## MoSeTe, sheet, +0.75% uniaxial strain in its plane, at right angles to a shortest lattice vector
revPBE results
remark: doubtful
valence band maximum below the vacuum level: 5.42 eV

## Al3AsInSb3 (No. 160)
PBE results
volume per atom: 30.0 Å³/atom

## Cu2Mg2S3Se (No. 156)
SevenNet-l3i5 (machine-learned potential) results
enthalpy of formation: -0.73 eV/atom

## O8TiV3 (No. 10), (001) biaxial strain, ε = +1%
PBEsol results
volume per atom: 9.9 Å³/atom

## KNO3 (potassium nitrate) (No. 155)
LDA results
ρ: 2.146 g cm⁻³
nearest-neighbor distance averaged over all atoms: 1.530 Å
lattice constant a: 5.449 Å
unit-cell parameter c: 9.130 Å
min. NN distance for K: 2.637 Å
expt.: KNO3 (orthorhombic, Pnma): density = 2.109 g/cm³ (289 K)

## InN3Y2 (No. 164), at p = 15 GPa
GW (G0W0 from LDA) results
calculated band gap Eg: 2.13 eV

## Pt3SSe5 (R3), +3% biaxial strain in the (0001) plane
PBE+D3(BJ) results
lattice constant a: 6.668 Å
unit-cell parameter c: 13.87 Å
ρ: 9.439 g cm⁻³
nearest-neighbor distance averaged over all atoms: 2.504 Å
shortest Pt nearest-neighbour distance: 2.453 Å
maximum first-shell bond length around platinum: 2.553 Å

## HfO8Zr3 (No. 38), ε_biax = +1% in the (010) plane, all other strains zero
PBEsol results
remark: doubtful
hole eff. mass (directional harmonic avg.): 1.548 m_0